Relaxed structures from a DFT study of these cases:
- an O vacancy with added F near the interface of monoclinic HfO2(001) on amorphous SiO2
- an O vacancy near the interface of monoclinic HfO2(001) on amorphous SiO2

They can include metastable forms and reference structures, such as a clean host or a free molecule. Learned potentials proposed many of the starting structures, and made any amorphous part.

A periodic cell (FHf50O177Si39, net moment 1 μB), relaxed in r2SCAN:
267
Lattice="11.4649 0 0 0.1224 11.5557 0 0 0 26.6217" pbc="T T T"
O 10.491 1.814 0.096
O 0.509 4.066 0.052
O 2.88 8.63 0.081
O 7.933 8.826 0.102
O 3.446 11.31 0.079
O 1.171 6.716 0.206
O 6.156 4.156 0.294
O 2.775 2.287 0.5
O 9.633 5.299 0.515
O 0.589 9.297 0.503
O 7.455 0.241 0.616
O 5.46 7.005 0.746
Hf 5.679 11.399 0.683
Hf 3.551 6.774 0.951
Hf 9.994 9.009 0.968
Hf 0.778 2.226 1.215
Hf 7.76 4.486 1.238
Hf 9.123 0.78 1.397
Hf 4.728 3.187 1.378
Hf 2.407 10.09 1.54
Hf 0.129 5.575 1.58
O 3.613 4.893 1.745
Hf 6.824 7.981 1.673
O 1.189 0.305 1.763
O 8.312 2.682 1.801
O 5.856 9.722 1.881
O 10.631 7.349 1.995
O 5.476 1.442 2.356
O 10.132 10.684 2.39
O 0.916 3.766 2.538
O 7.749 6.161 2.459
O 3.292 8.35 2.559
O 10.816 1.743 2.734
O 8.615 8.665 2.718
O 6.296 4.017 2.816
O 1.677 6.267 2.818
O 3.86 10.964 2.765
O 3.548 2.851 3.222
O 10.325 5.112 3.225
O 8.145 0.556 3.279
O 1.25 9.732 3.264
O 5.888 7.578 3.489
Hf 0.219 0 3.647
Hf 7.15 2.294 3.682
Hf 2.625 4.617 3.694
Hf 9.499 6.97 3.708
Hf 4.841 9.351 3.74
Hf 3.979 1.052 4.02
Hf 1.777 7.93 4.124
Hf 8.674 10.3 4.092
Hf 10.866 3.351 4.15
Hf 6.323 5.687 4.168
O 1.942 0.788 4.397
O 8.86 3.039 4.499
O 4.326 5.393 4.469
O 6.66 10.029 4.45
O 11.232 7.554 4.562
O 5.872 1.317 5.027
O 10.555 10.552 5.04
O 1.317 3.638 5.093
O 8.228 5.931 5.11
O 3.654 8.251 5.151
O 11.156 1.47 5.33
O 4.379 10.728 5.339
O 6.607 3.785 5.378
O 2.071 6.082 5.414
O 8.958 8.39 5.372
O 3.602 2.048 5.896
O 1.37 8.975 5.914
O 8.287 11.304 5.919
O 10.507 4.387 5.955
O 5.965 6.598 6.047
Hf 1.599 1.741 6.279
Hf 8.487 4.06 6.342
Hf 10.86 8.623 6.342
Hf 6.287 10.966 6.289
Hf 3.935 6.364 6.375
Hf 9.912 0.418 6.704
Hf 5.324 2.754 6.707
Hf 3.115 9.656 6.737
Hf 0.781 5.068 6.783
Hf 7.71 7.35 6.785
O 2.147 11.449 7.032
O 8.98 2.239 7.122
O 4.375 4.539 7.13
O 6.734 9.134 7.1
O 11.333 6.865 7.239
O 6.221 1.054 7.65
O 10.891 10.281 7.641
O 1.663 3.358 7.702
O 8.586 5.659 7.761
O 4.015 7.965 7.757
O 0.11 1.295 7.938
O 4.792 10.527 7.925
O 7.026 3.633 7.984
O 2.456 5.925 8.044
O 9.363 8.198 8.04
O 8.83 0.081 8.514
O 4.29 2.44 8.532
O 2.012 9.303 8.502
O 11.166 4.716 8.619
O 6.674 7.042 8.673
Hf 7.922 1.879 8.896
Hf 5.682 8.818 8.937
Hf 1.099 11.121 8.872
Hf 3.34 4.22 8.972
Hf 10.247 6.524 9.078
Hf 4.719 0.607 9.278
Hf 0.178 2.9 9.361
Hf 7.114 5.216 9.424
Hf 9.392 9.838 9.36
Hf 2.499 7.566 9.455
O 2.722 0.256 9.658
O 7.409 9.525 9.746
O 9.652 2.437 9.858
O 5.106 4.905 9.856
O 0.539 7.106 9.943
O 6.606 0.85 10.249
O 11.27 10.135 10.206
O 2.041 3.188 10.291
O 8.978 5.381 10.382
O 4.439 7.754 10.375
O 0.475 1.001 10.526
O 7.344 3.304 10.519
O 5.161 10.249 10.507
O 2.846 5.621 10.645
O 9.704 7.922 10.751
O 4.332 1.639 11.059
O 2.119 8.855 11.109
O 8.984 10.975 11.136
O 11.272 3.873 11.25
Hf 2.329 1.224 11.518
O 6.731 6.142 11.504
Hf 9.229 3.631 11.57
Hf 4.726 5.939 11.633
Hf 7.08 10.469 11.614
Hf 0.116 8.273 11.735
Hf 10.644 0.005 11.827
Hf 6.14 2.213 11.784
Hf 3.873 9.48 11.878
Hf 1.571 4.607 12.022
O 3.047 11.152 12.34
Hf 8.41 7.034 12.406
O 7.562 8.785 12.418
O 5.027 3.892 12.491
O 1.471 6.919 12.603
O 11.024 9.877 12.724
O 9.653 1.674 12.798
O 2.561 2.919 12.829
O 7.221 0.688 12.877
O 7.622 3.096 13.029
O 4.043 7.724 12.976
O 0.769 0.726 13.096
O 9.379 4.942 13.06
O 5.465 10.528 13.092
O 10.474 7.085 13.229
O 3.3 5.419 13.29
Si 4.007 3.141 13.543
O 4.803 1.64 13.584
Si 8.258 1.732 13.643
Si 2.745 6.923 13.596
O 0.506 4.798 13.65
Si 10.602 5.569 13.936
Si 5.033 0.091 14.223
O 1.529 9.909 14.317
O 7.966 6.824 14.356
Si 0.857 11.409 14.45
F 10.793 11.363 14.889
O 3.857 3.505 15.07
O 2.383 7.513 15.061
O 3.889 11.147 15.051
O 8.188 1.73 15.266
O 6.125 0.289 15.385
O 10.395 5.264 15.519
Si 1.649 8.876 15.572
O 1.493 0.502 15.739
Si 8.101 7.376 15.847
O 9.034 8.724 15.87
O 0.166 8.595 16.067
Si 6.873 1.439 16.224
Si 2.901 11.228 16.311
O 5.985 2.801 16.431
O 6.651 7.726 16.441
Si 4.586 3.643 16.494
O 4.711 5.236 16.742
O 2.489 9.699 16.698
Si 10.278 8.922 16.902
O 8.728 6.368 17
Si 10.135 5.572 17.083
O 10.348 10.429 17.53
O 3.43 0.429 17.565
O 3.543 3.064 17.578
O 11.418 6.442 17.577
O 7.177 0.823 17.685
O 4.48 7.781 17.689
Si 6.022 8.319 17.79
O 6.371 9.891 17.814
Si 4.104 6.209 17.901
O 2.511 6.06 18.035
O 10.06 4.399 18.235
Si 3.093 1.77 18.418
Si 1.089 6.375 18.724
Si 7.031 11.101 18.671
O 1.52 1.784 18.765
Si 10.08 10.698 19.112
O 4.86 5.697 19.24
O 6.576 7.708 19.203
O 8.472 10.762 19.35
O 10.739 0.492 19.485
O 1.18 7.771 19.511
O 3.991 1.759 19.743
Si 10.729 4.334 19.747
O 0.635 5.202 19.735
O 5.925 11.368 19.817
Si 0.439 1.502 19.945
Si 6.058 6.426 20.041
O 10.73 9.524 20.031
O 11.116 2.864 20.244
O 7.297 5.432 20.291
Si 0.707 8.943 20.494
O 1.863 10.093 20.457
Si 4.846 0.772 20.686
O 9.742 4.913 20.889
O 1.246 0.958 21.256
O 5.889 1.676 21.513
Si 8.274 5.032 21.518
O 5.411 6.8 21.488
Si 2.254 11.186 21.606
O 3.854 11.505 21.564
O 5.198 4.158 21.98
O 0.579 8.438 22.034
O 7.739 3.605 22.135
Si 6.25 2.984 22.368
Si 5.005 5.663 22.566
O 8.244 6.214 22.652
O 1.768 10.544 23.035
O 3.515 5.791 23.11
Si 0.768 9.285 23.402
O 6.065 2.466 23.901
O 5.982 5.797 23.851
O 10.799 9.786 23.934
Si 7.363 6.595 23.977
O 10.128 0.67 24.314
O 7.067 8.152 24.255
O 11.208 2.967 24.412
O 1.701 4.634 24.375
O 8.29 10.37 24.479
O 3.536 1.415 24.579
Si 3.205 5.148 24.573
O 1.335 8.347 24.588
O 10.707 5.493 24.746
Si 9.817 10.73 24.786
Si 4.813 2.415 24.9
O 4.141 3.873 24.949
Si 0.312 4.336 25.062
Si 11.084 1.587 25.194
O 8.142 6.017 25.28
Si 7.265 9.399 25.288
O 1.124 1.053 25.648
O 3.44 6.207 25.711
O 5.943 10.203 25.709
Si 9.679 6.21 25.761
Si 2.756 1.08 25.965
O 10.136 7.719 25.991
Si 1.38 8.195 26.19
O 5.221 1.817 26.369
O 9.977 10.742 26.405

A periodic cell (FHf50O177Si39, charge +1), relaxed in r2SCAN:
267
Lattice="11.4649 0 0 0.1224 11.5557 0 0 0 26.6217" pbc="T T T"
O 10.483 1.841 0.11
O 0.523 4.085 0.059
O 2.882 8.645 0.107
O 7.931 8.839 0.117
O 3.441 11.325 0.098
O 1.169 6.74 0.215
O 6.145 4.163 0.309
O 2.776 2.301 0.516
O 9.639 5.308 0.538
O 0.587 9.318 0.522
O 7.448 0.255 0.63
Hf 5.675 11.405 0.678
O 5.457 7.01 0.768
Hf 3.546 6.782 0.959
Hf 9.992 9.023 0.978
Hf 0.774 2.242 1.222
Hf 7.752 4.5 1.245
Hf 9.119 0.794 1.405
Hf 4.717 3.193 1.382
Hf 0.128 5.591 1.585
Hf 2.403 10.105 1.557
Hf 6.819 7.997 1.683
O 1.189 0.322 1.787
O 8.3 2.695 1.817
O 3.607 4.902 1.766
O 5.845 9.734 1.898
O 10.63 7.364 2.015
O 5.469 1.456 2.371
O 10.127 10.699 2.409
O 0.908 3.781 2.55
O 7.746 6.173 2.475
O 3.287 8.361 2.585
O 10.809 1.758 2.744
O 8.61 8.678 2.732
O 6.291 4.032 2.832
O 1.673 6.281 2.833
O 3.851 10.973 2.793
O 3.532 2.854 3.236
O 10.324 5.125 3.243
O 8.138 0.567 3.296
O 1.24 9.741 3.281
O 5.885 7.586 3.51
Hf 0.208 0.009 3.654
Hf 7.137 2.302 3.687
Hf 2.619 4.623 3.699
Hf 9.491 6.978 3.713
Hf 4.833 9.355 3.754
Hf 3.972 1.061 4.032
Hf 1.772 7.941 4.134
Hf 8.665 10.31 4.098
Hf 10.855 3.362 4.154
Hf 6.315 5.695 4.177
O 1.935 0.783 4.429
O 8.849 3.052 4.514
O 4.317 5.396 4.493
O 6.652 10.037 4.467
O 11.226 7.563 4.579
O 5.862 1.317 5.048
O 1.304 3.642 5.109
O 8.217 5.932 5.131
O 10.544 10.555 5.058
O 3.648 8.249 5.18
O 11.143 1.474 5.335
O 6.591 3.783 5.399
O 2.06 6.087 5.431
O 8.945 8.39 5.386
O 4.37 10.725 5.367
O 3.593 2.062 5.912
O 1.363 8.996 5.93
O 8.277 11.302 5.94
O 10.496 4.389 5.978
O 5.956 6.594 6.072
Hf 1.589 1.748 6.28
Hf 8.475 4.066 6.348
Hf 10.85 8.631 6.341
Hf 6.281 10.961 6.299
Hf 3.928 6.367 6.383
Hf 9.902 0.427 6.704
Hf 5.317 2.746 6.72
Hf 0.769 5.081 6.785
Hf 7.702 7.348 6.794
Hf 3.109 9.657 6.754
O 8.964 2.242 7.135
O 6.709 9.121 7.116
O 2.167 11.467 7.085
O 4.365 4.534 7.158
O 11.318 6.874 7.251
O 6.211 1.051 7.674
O 1.649 3.374 7.723
O 10.888 10.289 7.66
O 8.578 5.661 7.792
O 4.008 7.964 7.795
O 0.101 1.306 7.926
O 7.013 3.633 8.007
O 9.349 8.206 8.045
O 4.787 10.521 7.956
O 2.45 5.942 8.057
O 8.835 0.093 8.532
O 1.997 9.294 8.523
O 4.258 2.409 8.564
O 11.161 4.737 8.646
O 6.66 7.033 8.709
Hf 7.908 1.878 8.902
Hf 1.072 11.11 8.868
Hf 3.326 4.217 8.961
Hf 5.669 8.804 8.952
Hf 10.238 6.539 9.081
Hf 4.725 0.583 9.295
Hf 0.136 2.904 9.345
Hf 7.111 5.205 9.442
Hf 9.383 9.841 9.358
Hf 2.492 7.565 9.466
O 7.392 9.546 9.731
O 2.724 0.156 9.76
O 9.632 2.468 9.861
O 5.098 4.881 9.872
O 0.539 7.149 9.942
O 11.261 10.12 10.231
O 6.593 0.827 10.265
O 2.035 3.125 10.306
O 8.969 5.394 10.428
O 0.433 1.003 10.467
O 7.333 3.286 10.548
O 4.41 7.744 10.45
O 5.127 10.214 10.548
O 2.825 5.57 10.632
O 9.695 7.933 10.746
O 4.326 1.571 11.111
O 8.972 10.965 11.14
O 2.128 8.954 11.152
O 11.277 3.848 11.273
Hf 2.293 1.315 11.402
O 6.711 6.103 11.539
Hf 9.23 3.638 11.6
Hf 4.715 5.885 11.637
Hf 7.078 10.451 11.607
Hf 0.104 8.292 11.734
Hf 6.16 2.183 11.815
Hf 10.744 11.548 11.838
Hf 3.876 9.429 11.939
Hf 1.564 4.595 12.053
Hf 8.415 7.015 12.384
O 7.544 8.752 12.378
O 5.016 3.806 12.515
O 1.487 6.899 12.529
O 3.061 11.25 12.664
O 9.673 1.654 12.826
O 11.015 9.883 12.767
O 7.238 0.673 12.908
O 2.557 2.878 12.851
O 0.796 0.685 12.952
O 7.638 3.077 13.049
O 4.02 7.722 13.038
O 9.389 4.943 13.102
O 5.5 10.495 13.074
O 10.492 7.098 13.184
O 3.297 5.399 13.26
Si 4.012 3.039 13.571
Si 2.71 6.879 13.59
O 4.778 1.535 13.687
Si 8.281 1.719 13.676
O 0.508 4.826 13.675
Si 1.847 11.238 13.797
Si 10.608 5.613 13.954
O 1.801 9.612 14.025
Si 5.257 11.542 14.285
O 8.046 6.898 14.357
O 3.889 3.529 15.058
O 2.237 7.332 15.078
F 10.409 11.076 15.13
O 4.16 10.757 15.181
O 1.84 0.326 15.286
O 8.235 1.74 15.3
O 6.241 0.246 15.408
Si 1.561 8.769 15.424
O 10.43 5.433 15.55
O 8.839 9.09 15.606
O 11.447 8.726 15.68
Si 8.141 7.616 15.78
Si 10.235 9.756 15.997
Si 6.929 1.419 16.265
Si 2.99 11.036 16.253
O 5.992 2.745 16.442
O 6.674 7.798 16.404
Si 4.596 3.592 16.499
O 2.304 9.603 16.604
O 4.756 5.168 16.794
O 8.955 6.864 16.989
Si 10.228 5.879 17.089
O 3.359 0.302 17.52
O 3.512 2.953 17.501
O 10.319 10.231 17.514
O 0.084 6.679 17.597
O 7.222 0.798 17.727
O 4.501 7.742 17.659
Si 6.026 8.324 17.775
O 6.307 9.91 17.824
Si 4.149 6.17 17.926
O 2.563 5.996 18.062
O 10.019 4.685 18.2
Si 3.052 1.673 18.352
O 1.477 1.685 18.666
Si 7.032 11.067 18.703
Si 1.174 6.404 18.763
Si 10.079 10.55 19.075
O 6.6 7.717 19.178
O 4.906 5.7 19.274
O 8.474 10.637 19.326
O 10.727 0.364 19.43
O 1.371 7.732 19.64
O 3.969 1.68 19.657
Si 10.7 4.386 19.676
O 0.634 5.203 19.701
Si 0.369 1.463 19.838
O 5.953 11.355 19.87
O 11.013 2.837 19.972
O 10.758 9.371 19.954
Si 6.1 6.453 20.059
O 7.348 5.473 20.307
Si 0.751 8.921 20.516
O 1.826 10.143 20.46
Si 4.823 0.771 20.677
O 9.769 4.871 20.908
O 1.18 1.016 21.19
O 5.834 1.728 21.477
Si 8.302 5.026 21.537
O 5.452 6.84 21.502
O 3.681 0.002 21.569
Si 2.196 11.256 21.595
O 5.2 4.202 21.978
O 7.73 3.604 22.129
O 0.582 8.476 22.067
Si 6.23 3.008 22.356
Si 5.02 5.705 22.574
O 8.279 6.195 22.685
O 1.706 10.632 23.032
O 3.53 5.835 23.121
Si 0.755 9.341 23.422
O 6.043 2.468 23.883
O 5.994 5.815 23.863
Si 7.383 6.597 23.994
O 10.775 9.803 23.961
O 10.12 0.695 24.333
O 7.099 8.159 24.262
O 11.221 2.985 24.421
O 1.704 4.667 24.37
O 8.274 10.403 24.503
O 3.521 1.428 24.589
Si 3.211 5.17 24.571
O 1.349 8.416 24.607
O 10.707 5.506 24.763
Si 9.802 10.759 24.806
Si 4.802 2.425 24.896
O 4.138 3.886 24.945
Si 0.322 4.357 25.068
Si 11.08 1.61 25.209
O 8.139 6.021 25.314
Si 7.265 9.406 25.298
O 1.116 1.071 25.68
O 3.442 6.215 25.726
O 5.934 10.195 25.722
Si 9.68 6.218 25.782
Si 2.751 1.094 25.979
O 10.135 7.728 26.013
Si 1.382 8.223 26.203
O 5.216 1.826 26.368
O 9.968 10.767 26.428

A periodic cell (FHf50O177Si39, charge -1), relaxed in r2SCAN:
267
Lattice="11.4649 0 0 0.1224 11.5557 0 0 0 26.6217" pbc="T T T"
O 10.505 1.815 0.12
O 0.511 4.07 0.073
O 2.879 8.631 0.086
O 7.936 8.8 0.097
O 3.454 11.315 0.078
O 1.164 6.725 0.205
O 6.2 4.16 0.307
O 2.789 2.292 0.505
O 9.634 5.319 0.494
O 0.593 9.308 0.506
O 7.466 0.235 0.634
Hf 5.691 11.395 0.697
O 5.449 7.012 0.772
Hf 3.538 6.778 0.987
Hf 10 9.012 0.98
Hf 0.794 2.232 1.235
Hf 7.795 4.486 1.263
Hf 9.136 0.776 1.417
Hf 4.76 3.192 1.387
Hf 2.42 10.096 1.548
Hf 0.141 5.583 1.591
Hf 6.831 7.976 1.685
O 1.205 0.31 1.768
O 8.337 2.679 1.815
O 3.639 4.888 1.753
O 5.879 9.724 1.892
O 10.641 7.352 1.997
O 5.497 1.446 2.361
O 10.152 10.683 2.404
O 7.765 6.166 2.472
O 0.935 3.775 2.55
O 3.311 8.362 2.569
O 10.836 1.746 2.747
O 8.628 8.672 2.723
O 6.318 4.018 2.83
O 1.712 6.278 2.804
O 3.885 10.973 2.762
O 3.576 2.859 3.228
O 10.338 5.117 3.224
O 8.166 0.561 3.296
O 1.273 9.742 3.274
O 5.909 7.587 3.506
Hf 0.241 0.009 3.666
Hf 7.175 2.302 3.703
Hf 2.65 4.623 3.705
Hf 9.517 6.982 3.723
Hf 4.864 9.363 3.756
Hf 4.002 1.06 4.032
Hf 1.8 7.939 4.143
Hf 8.695 10.303 4.113
Hf 10.889 3.357 4.168
Hf 6.347 5.694 4.19
O 1.966 0.801 4.397
O 8.883 3.05 4.507
O 4.351 5.401 4.476
O 6.681 10.039 4.461
O 11.253 7.571 4.558
O 5.898 1.326 5.036
O 1.343 3.65 5.098
O 8.256 5.943 5.121
O 10.581 10.562 5.053
O 3.68 8.265 5.162
O 11.181 1.481 5.336
O 4.403 10.745 5.343
O 6.636 3.798 5.391
O 2.096 6.094 5.41
O 8.981 8.403 5.374
O 3.629 2.058 5.9
O 1.395 8.977 5.926
O 8.312 11.307 5.935
O 10.531 4.393 5.959
O 5.993 6.607 6.06
Hf 1.623 1.749 6.297
Hf 6.309 10.978 6.309
Hf 8.512 4.071 6.363
Hf 3.959 6.379 6.39
Hf 10.881 8.638 6.359
Hf 9.938 0.431 6.727
Hf 5.349 2.765 6.724
Hf 0.808 5.075 6.798
Hf 7.739 7.366 6.807
Hf 3.138 9.675 6.76
O 2.16 11.457 7.026
O 8.999 2.248 7.124
O 4.41 4.556 7.137
O 6.762 9.146 7.108
O 11.345 6.868 7.22
O 6.249 1.066 7.661
O 1.694 3.366 7.703
O 10.925 10.295 7.657
O 8.616 5.671 7.771
O 4.053 7.974 7.772
O 0.132 1.313 7.936
O 4.823 10.54 7.93
O 7.057 3.648 8.002
O 2.489 5.935 8.039
O 9.396 8.223 8.038
O 8.876 0.106 8.535
O 4.319 2.459 8.528
O 2.056 9.325 8.513
O 11.193 4.726 8.616
O 6.719 7.062 8.693
Hf 7.957 1.896 8.923
Hf 1.113 11.139 8.905
Hf 3.375 4.237 8.987
Hf 5.728 8.842 8.963
Hf 10.269 6.538 9.078
Hf 4.75 0.627 9.3
Hf 0.193 2.906 9.378
Hf 9.455 9.863 9.407
Hf 7.146 5.23 9.456
Hf 2.549 7.585 9.466
O 2.748 0.299 9.627
O 7.461 9.555 9.758
O 9.667 2.498 9.855
O 5.144 4.918 9.876
O 0.58 7.117 9.889
O 11.338 10.108 10.231
O 6.651 0.867 10.266
O 2.058 3.216 10.284
O 9.009 5.405 10.406
O 4.496 7.769 10.391
O 0.463 1.002 10.52
O 7.375 3.327 10.546
O 5.211 10.273 10.506
O 2.893 5.636 10.644
O 9.727 7.929 10.721
O 4.381 1.707 11.039
O 2.174 8.859 11.106
O 9.055 11.01 11.17
O 11.295 3.903 11.26
Hf 2.346 1.275 11.499
O 6.763 6.158 11.541
Hf 9.261 3.657 11.608
Hf 7.146 10.506 11.629
Hf 4.754 5.957 11.665
Hf 0.149 8.28 11.685
Hf 6.174 2.235 11.806
Hf 3.919 9.51 11.89
Hf 10.709 0.023 12.013
Hf 1.594 4.64 12.032
O 3.169 11.211 12.27
Hf 8.445 7.06 12.442
O 7.611 8.805 12.42
O 5.069 3.917 12.529
O 1.492 6.891 12.535
O 11.001 9.786 12.715
O 9.674 1.751 12.818
O 2.609 2.981 12.803
O 7.267 0.723 12.892
O 0.959 0.873 12.998
O 4.052 7.75 12.997
O 7.631 3.133 13.066
O 9.404 4.949 13.125
O 5.531 10.535 13.097
O 10.503 7.091 13.187
O 3.319 5.461 13.312
Si 4.036 3.145 13.55
O 4.8 1.631 13.588
Si 2.73 6.961 13.579
Si 8.281 1.774 13.678
O 0.533 4.806 13.669
Si 10.649 5.611 13.947
Si 5.036 0.077 14.231
O 1.619 10.088 14.203
Si 0.6 0.05 14.429
O 8.032 6.902 14.416
O 2.243 7.596 14.987
F 9.326 10.395 14.981
O 3.877 3.514 15.072
O 3.949 11.044 15.081
O 8.192 1.782 15.303
O 6.141 0.319 15.374
Si 1.513 9.012 15.389
O 10.51 5.457 15.553
O 1.587 0.676 15.651
O 11.415 8.754 15.713
Si 8.026 7.208 15.985
Si 10.06 9.542 16.097
Si 6.871 1.453 16.237
Si 2.841 11.234 16.234
O 5.969 2.801 16.486
Si 4.556 3.625 16.518
O 6.538 7.58 16.469
O 8.968 8.437 16.451
O 2.264 9.752 16.64
O 4.649 5.216 16.793
O 8.544 6.026 17.006
Si 10.096 5.58 17.105
O 10.324 10.462 17.396
O 3.402 0.352 17.54
O 3.492 3.011 17.561
O 7.168 0.784 17.682
O 4.358 7.783 17.67
O 11.192 6.614 17.755
Si 5.914 8.283 17.768
O 6.305 9.85 17.759
O 2.365 6.048 17.925
Si 3.969 6.211 17.889
O 10.153 4.302 18.142
Si 3.06 1.694 18.375
Si 7.012 11.033 18.625
O 1.49 1.715 18.748
Si 1.001 6.377 18.734
Si 10.076 10.607 18.982
O 6.451 7.701 19.201
O 8.467 10.639 19.248
O 4.674 5.74 19.278
O 10.724 0.383 19.468
O 1.273 7.684 19.621
O 3.977 1.693 19.694
Si 10.717 4.261 19.686
O 0.614 5.142 19.71
O 10.744 9.39 19.83
O 5.947 11.315 19.813
Si 0.402 1.428 19.914
Si 5.937 6.416 20.031
O 11.067 2.788 20.212
O 7.176 5.402 20.236
O 1.827 10.076 20.442
Si 0.692 8.909 20.465
Si 4.836 0.725 20.646
O 9.659 4.866 20.757
O 1.216 0.927 21.242
Si 8.209 5.012 21.424
O 5.849 1.658 21.483
O 5.366 6.789 21.507
O 3.841 11.467 21.533
Si 2.237 11.164 21.585
O 5.153 4.14 21.997
O 0.487 8.483 22.025
O 7.696 3.591 22.074
Si 6.217 2.961 22.34
Si 4.989 5.648 22.587
O 8.214 6.205 22.554
O 1.772 10.53 23.025
O 3.512 5.789 23.158
Si 0.749 9.295 23.401
O 6.003 5.787 23.841
O 6.067 2.437 23.877
Si 7.386 6.594 23.915
O 10.799 9.813 23.961
O 7.085 8.15 24.226
O 10.112 0.688 24.34
O 11.181 2.983 24.436
O 1.742 4.554 24.411
O 8.287 10.371 24.493
O 3.546 1.425 24.588
Si 3.224 5.127 24.614
O 1.327 8.353 24.582
O 10.777 5.528 24.75
Si 9.808 10.746 24.809
Si 4.837 2.406 24.905
O 4.196 3.876 24.979
Si 0.331 4.334 25.083
Si 11.082 1.597 25.214
O 8.203 6.02 25.19
Si 7.266 9.381 25.287
O 1.131 1.066 25.644
O 3.432 6.191 25.748
Si 9.709 6.229 25.74
O 5.949 10.186 25.721
Si 2.762 1.087 25.971
O 10.152 7.74 25.986
Si 1.378 8.204 26.189
O 5.251 1.814 26.374
O 9.971 10.752 26.426
